First-principles data

Task: estimate the DFT (r2SCAN) result for TaB on AlN(0001).
Answer: interfacial energy γ 3.27 J/m^2